We ran rev-vdW-DF2 on Cs2NaIrCl6 [Fm-3m, no. 225] (-0.8% uniaxial strain along [110]) and found that its E_strained − E_unstrained is 0.143 meV atom⁻¹ and its axial stress under uniaxial loading (tensile positive) is -0.253 GPa.

When tetragonal AgInSe2 (+1% biaxial strain in the (110) plane) is calculated with PBEsol, the E_strained − E_unstrained is 1.288 meV atom⁻¹ and the average in-plane normal stress (+ tensile, − compressive) is 0.755 GPa.

We ran mBEEF on ScGa2AlN4 [Cmmm, no. 65] (+3% biaxial strain in the (010) plane) and found that its E_strained − E_unstrained is 18.12 meV atom⁻¹ and its average in-plane normal stress (+ tensile, − compressive) is 8.079 GPa.

We ran rigid-ion Morse (force field) on rhombohedral BaTiO3 [R3m] (+0.5% uniaxial strain along [11-20]) (remark: doubtful) and found that its E_strained − E_unstrained is 0.226 meV atom⁻¹ and its axial stress under uniaxial loading (tensile positive) is 1.170 GPa.

When Li2ClI [I-42d, no. 122] (+3% biaxial strain in the (001) plane) is calculated with vdW-DF3-opt1, the E_strained − E_unstrained is 1.998 meV atom⁻¹ and the average in-plane normal stress (+ tensile, − compressive) is 0.410 GPa.

We ran PBEsol on InGaAl2N4 [R3m, no. 160] (-2.4% biaxial strain in the (0001) plane) and found that its E_strained − E_unstrained is 18.01 meV atom⁻¹ and its average in-plane normal stress (+ tensile, − compressive) is -10.15 GPa.

When Mg2CdZn2S5 [I-4m2, no. 119] (+3% biaxial strain in the (001) plane, other dimensions held) is calculated with LDA, the E_strained − E_unstrained is 16.63 meV atom⁻¹ and the average in-plane normal stress (+ tensile, − compressive) is 3.920 GPa.

We ran WC on Ca4PCl5 [C2/m, no. 12] (-1% uniaxial strain along [100]) and found that its E_strained − E_unstrained is 0.545 meV atom⁻¹ and its axial stress under uniaxial loading (tensile positive) is -0.660 GPa.

When BaMgB2O5 [C2, no. 5] (+1% biaxial strain in the (100) plane) is calculated with PBEsol, the E_strained − E_unstrained is 0.834 meV atom⁻¹ and the average in-plane normal stress (+ tensile, − compressive) is 1.023 GPa.

When cubic SrTiO3 [Pm-3m, no. 221] (+2.25% shear strain between [110] and [001]) is calculated with r2SCAN+D3(BJ)-ATM, the E_strained − E_unstrained is 2.313 meV atom⁻¹ and the shearing stress (τ) is 2.778 GPa.

When Cu5Ga [Cmmm] (-1% biaxial strain in the (001) plane) is calculated with PET-OMat-S (machine-learned potential), the E_strained − E_unstrained is 0.879 meV atom⁻¹ and the average in-plane normal stress (+ tensile, − compressive) is -1.177 GPa.

When NaLi2BiI6 [R3] (+3% biaxial strain in the (0001) plane) is calculated with PET-OMat-S (machine-learned potential), the E_strained − E_unstrained is 5.333 meV atom⁻¹ and the average in-plane normal stress (+ tensile, − compressive) is 0.737 GPa.

We ran PET-OMat-S (machine-learned potential) on Sc4HfTiIn6 [I4/mmm, no. 139] (+1.5% biaxial strain in the (001) plane) and found that its E_strained − E_unstrained is 2.494 meV atom⁻¹ and its average in-plane normal stress (+ tensile, − compressive) is 1.166 GPa.

We ran rVV10 on γ-GaSe (+2% uniaxial strain along [1-100]) and found that its E_strained − E_unstrained is 2.381 meV atom⁻¹ and its axial stress under uniaxial loading (tensile positive) is 1.482 GPa.

We ran r2SCAN on zinc-blende SiGe (+0.75% uniaxial strain along [110]) and found that its E_strained − E_unstrained is 0.539 meV atom⁻¹ and its axial stress under uniaxial loading (tensile positive) is 1.182 GPa.

When B2PAs [I-42d, no. 122] (+1.6% biaxial strain in the (100) plane, other dimensions held) is calculated with PBEsol, the E_strained − E_unstrained is 7.417 meV atom⁻¹ and the average in-plane normal stress (+ tensile, − compressive) is 5.812 GPa.